Calculated properties

B3 AlSb, interstitial gold atom
functional: DD-RSH-CAM
remark: a lower state may be missing; a charge may not be stable; this method missed its lab check on levels
zero-phonon energy for hole capture at a centre of charge 0: 1.03 eV
relaxation energy for hole capture in charge state 0: 0.15 eV
mean phonon energy of the q → q + 1 hole-capture transition with q = 0: 31 meV
classical barrier ΔE_b for non-radiative hole capture in the 0 charge state: 1.31 eV
peak emission energy E_em for hole capture at charge 0 (if radiative): 0.88 eV
luminescence band width at room temperature for capture of a hole by the defect with charge 0: 0.22 eV

cubic CdS (F-43m, cubic), rhodium replacing cadmium
functional: r2SCAN with HSE06 band edges
E_ZPL (electron capture, initial charge +1): 1.39 eV
relaxation energy E_rel (electron capture, initial charge +1): 0.35 eV
average phonon energy for electron capture in charge state +1: 33 meV
lower bound on the electron–phonon coupling strength (Huang–Rhys S) for electron capture at defect charge +1: 10.6
classical electron capture barrier ΔE_b (initial charge +1): 0.76 eV
300 K emission peak width (FWHM) for capture of a CBM electron by the +1 charge state: 0.34 eV

Ge4SeS3 (P-1, triclinic), aluminum replacing germanium, alloy with ordered site occupancy, 2i crystallographic site with 3 adjacent sulfur atoms, 2.44 Å away on average
functional: DD-RSH-CAM
remark: a charge may not be stable; this method missed its lab check on levels
zero-phonon energy for hole capture at a centre of charge -1: 0.81 eV
relaxation energy for hole capture in charge state -1: 0.45 eV
mean phonon energy of the q → q + 1 hole-capture transition with q = -1: 19 meV
HR factor S, lower limit (h⁺ capture, charge state -1): 23.9
classical barrier ΔE_b for non-radiative hole capture in the -1 charge state: 0.07 eV

cubic Sc2O3 (Ia-3, cubic), vanadium replacing scandium, Wyckoff 24d, CN = 6 (O), d_avg = 2.12 Å
functional: HSE06
remark: this method missed its lab check on levels
E_ZPL (electron capture, initial charge +1): 3.11 eV
relaxation energy E_rel (electron capture, initial charge +1): 1.21 eV
average phonon energy for electron capture in charge state +1: 79 meV
lower bound on the electron–phonon coupling strength (Huang–Rhys S) for electron capture at defect charge +1: 15.4
classical electron capture barrier ΔE_b (initial charge +1): 0.75 eV
luminescence band maximum for radiative capture of an electron by the defect with charge +1: 1.90 eV

luzonite-type Ga3AlAs4, tantalum replacing aluminum, chemically ordered alloy
functional: r2SCAN with HSE06 band edges
E_ZPL (electron capture, initial charge +1): 1.01 eV
relaxation energy E_rel (electron capture, initial charge +1): 0.09 eV
300 K emission peak width (FWHM) for capture of a CBM electron by the +1 charge state: 0.16 eV

rhombohedral YOF (R-3m, rhombohedral), bismuth replacing yttrium
functional: DD-RSH-CAM
remark: a charge may not be stable
E_ZPL (electron capture, initial charge +1): 6.01 eV
relaxation energy E_rel (electron capture, initial charge +1): 1.31 eV
average phonon energy for electron capture in charge state +1: 64 meV
lower bound on the electron–phonon coupling strength (Huang–Rhys S) for electron capture at defect charge +1: 20.5
classical electron capture barrier ΔE_b (initial charge +1): 4.20 eV
luminescence band maximum for radiative capture of an electron by the defect with charge +1: 4.70 eV

gallium aluminum phosphide GaAl3P4 (P-43m, cubic), potassium replacing aluminum, chemically ordered alloy
functional: r2SCAN with HSE06 band edges + a polaron self-interaction correction
remark: a charge may not be stable
E_ZPL (electron capture, initial charge -1): 0.70 eV
relaxation energy E_rel (electron capture, initial charge -1): 0.21 eV
average phonon energy for electron capture in charge state -1: 40 meV
lower bound on the electron–phonon coupling strength (Huang–Rhys S) for electron capture at defect charge -1: 5.3
classical electron capture barrier ΔE_b (initial charge -1): 0.28 eV
300 K emission peak width (FWHM) for capture of a CBM electron by the -1 charge state: 0.27 eV

hafnium zirconium oxide HfZrO4 (P-1, triclinic), rhenium replacing zirconium, chemically ordered alloy
functional: DD-RSH-CAM
zero-phonon energy for hole capture at a centre of charge 0: 3.36 eV
relaxation energy for hole capture in charge state 0: 1.46 eV
mean phonon energy of the q → q + 1 hole-capture transition with q = 0: 61 meV
HR factor S, lower limit (h⁺ capture, charge state 0): 24.1
classical barrier ΔE_b for non-radiative hole capture in the 0 charge state: 0.62 eV
peak emission energy E_em for hole capture at charge 0 (if radiative): 1.90 eV

3R-MoS2, iridium replacing molybdenum
functional: r2SCAN+rVV10 with HSE06 band edges
zero-phonon energy for hole capture at a centre of charge -1: 0.83 eV
relaxation energy for hole capture in charge state -1: 0.17 eV
mean phonon energy of the q → q + 1 hole-capture transition with q = -1: 18 meV
classical barrier ΔE_b for non-radiative hole capture in the -1 charge state: 0.63 eV
luminescence band width at room temperature for capture of a hole by the defect with charge -1: 0.23 eV

Al8SbAs7 (F-43m, cubic), zirconium replacing aluminum, ordered-alloy host, Wyckoff position 16e, coordinated by 4 As atoms (mean bond length 2.48 Å)
functional: HSE06
remark: this method missed its lab check on levels
zero-phonon energy for hole capture at a centre of charge 0: 1.11 eV
relaxation energy for hole capture in charge state 0: 0.12 eV
mean phonon energy of the q → q + 1 hole-capture transition with q = 0: 38 meV
HR factor S, lower limit (h⁺ capture, charge state 0): 3.2
classical barrier ΔE_b for non-radiative hole capture in the 0 charge state: 2.03 eV
peak emission energy E_em for hole capture at charge 0 (if radiative): 0.99 eV

scandium aluminum nitride ScAl7N8 (Cm, monoclinic), interstitial phosphorus atom, chemically ordered alloy
functional: r2SCAN with HSE06 band edges
remark: a lower state may be missing
E_ZPL (electron capture, initial charge +1): 3.00 eV
relaxation energy E_rel (electron capture, initial charge +1): 0.69 eV
average phonon energy for electron capture in charge state +1: 88 meV
lower bound on the electron–phonon coupling strength (Huang–Rhys S) for electron capture at defect charge +1: 7.9
classical electron capture barrier ΔE_b (initial charge +1): 1.92 eV
300 K emission peak width (FWHM) for capture of a CBM electron by the +1 charge state: 0.60 eV

wurtzite CdSe (P63mc), interstitial Pt
functional: HSE06
remark: a lower state may be missing; a charge may not be stable; this method missed its lab check on levels
E_ZPL (electron capture, initial charge +1): 1.01 eV
relaxation energy E_rel (electron capture, initial charge +1): 0.55 eV
luminescence band maximum for radiative capture of an electron by the defect with charge +1: 0.46 eV
300 K emission peak width (FWHM) for capture of a CBM electron by the +1 charge state: 0.40 eV